Q: What does vdW-DF3-opt1 give for the (100) surface of HfPd2Si2 (I4/mmm) (7.8 Å film)?
A: The average DOS within approximately ±0.2 eV of the Fermi level is 0.653 states/eV per atom.

Task: estimate the BEEF-vdW result for Y3CoTe (P21/m) (remark: doubtful: it includes the strain energy of another functional's geometry).
Answer: ΔE$_f$ -0.6 eV per atom

Task: estimate the hybrid DFT (HSE06) result for the (010) surface plane of ordered W$_{0.75}$Mo$_{0.25}$N (No. 31) (11.4-Å-thick slab).
Answer: E$_{vac}$ − E$_F$ 4.3 eV

Task: estimate the DFT (PBEsol) result for the (11-20) surface plane of Cu2 Mg2 Sn2 Sr1 (No. 166) (11.2-Å-thick slab).
Answer: surface energy σ 0.9 J m⁻²

Task: estimate the HISS result for the (100) surface plane of Ni3 Sb1 (No. 139) (3.7-Å-thick slab).
Answer: E$_{vac}$ − E$_F$ 4.9 eV

Q: What does DFT (r2SCAN) give for the (010) surface plane of Al1 Ta3 (No. 63) (14.2-Å-thick slab)?
A: The average DOS within approximately ±0.2 eV of the Fermi level is 0.728 states/eV per atom.

Q: What does optB88-vdW give for Fe1 Pt5 Zn4 (No. 123) (remark: doubtful: it includes the strain energy of another functional's geometry)?
A: The ΔE$_f$ is -0.5 eV per atom.

Task: estimate the hybrid DFT (HSE06) result for the (010) surface of Ag2TeS3 (Cc) (11.4 Å film).
Answer: nearest-neighbor distance averaged over all atoms 2.419 Å, z$_{max}$ − z$_{min}$ of the slab's atomic positions 10.55 Å and minimum distance between any two atoms 2.342 Å

Q: What does DFT (LDA) give for the (010) surface plane of Fe5 Ga1 (No. 12) (8.0-Å-thick slab)?
A: The magnetization M is 1.9 μB per atom.

Q: What does DFT (r2SCAN) give for Li3IrO4 (P-1)?
A: The unit-cell edge length a is 3.057 Å, the unit cell dimension b is 4.987 Å and the length of lattice vector c is 5.058 Å.

Task: estimate the HLE17 result for Ta2O5 (C2/m).
Answer: electron effective mass m* 0.82 m₀

Q: What does DFT (PBEsol) give for Ba3 Co2 Cu1 La6 (No. 162)?
A: The ΔE$_f$ is 0.0 eV per atom.

Task: estimate the hybrid DFT (HSE06) result for Au5 Ca6 Pd1 (No. 65) (remark: doubtful: it includes the strain energy of another functional's geometry).
Answer: ΔE$_f$ -0.7 eV per atom

Task: estimate the GW (G0W0@r²SCAN) result for a nanosheet of Bi2 S1 Sb2 Te5 (No. 10) (1L).
Answer: theoretical bandgap 1.3 eV

Task: estimate the hybrid DFT (HSE06) result for the point defect Mo$_\text{Sb}$ in B2 K1 O6 Sb1 (No. 148) (1-in-4 replacement) (remark: doubtful: two programs disagree under PBEsol).
Answer: substitution energy E$_{sub}$ -1.1 eV

Q: What does DFT (r2SCAN) give for the (110) surface plane of Ag1 Cs2 F6 Rh1 (No. 225) (12.4-Å-thick slab)?
A: The ionization energy is 5.4 eV.

Q: What does r²SCAN+D3(BJ) give for As2 Ga2 In1 Sb1 (No. 119)?
A: The theoretical electronic gap between occupied and empty levels is 0.152 eV.

Task: estimate the hybrid DFT (HSE06) result for a neutral P-on-S antisite in a sheet of YZnPS (32-atom cell, from the pure elements) (remark: doubtful: it includes the strain energy of another functional's geometry).
Answer: ΔE$_f$ 3.4 eV

Q: What does DFT (PBEsol) give for Pd4 Pt1 Rh1 (No. 12) (remark: without LO-TO splitting)?
A: The highest-frequency Γ mode without LO–TO splitting is 226 cm-1.

Q: What does DFT (r2SCAN) give for a thin (100)-oriented layer of Ru1 Si2 Ti2 (thickness t ≈ 9 Å (ordered-cell indices), Hf substitution at the outermost Ti sites)?
A: The E$_{vac}$ − E$_F$ is 4.0 eV.

Task: estimate the DFT (r2SCAN) result for the (101) surface plane of Ga1 Ge2 V5 (No. 140) (10.6-Å-thick slab).
Answer: average DOS within approximately ±0.2 eV of the Fermi level 0.750 states/eV per atom

Task: estimate the WC result for Al1 Hf4 P1 (No. 97).
Answer: average DOS within approximately ±0.4 eV of the Fermi level 0.502 states/eV per atom

Q: What does SOGGA give for the point defect Ga$_\text{Ge}$ in Al2 Ba1 Ge2 (No. 139) (1-in-10 replacement) (remark: doubtful: it includes the strain energy of another functional's geometry)?
A: The substitution energy E$_{sub}$ is 0.2 eV.

Task: estimate the PET-OMat-S (machine-learned potential) result for the point defect Nb$_\text{Pt}$ (site 5 of 5) in ordered PtSe$_{1.8}$Te$_{0.2}$ (No. 1) (1-in-10 replacement) (remark: doubtful: it includes the strain energy of another functional's geometry).
Answer: substitution energy E$_{sub}$ -0.1 eV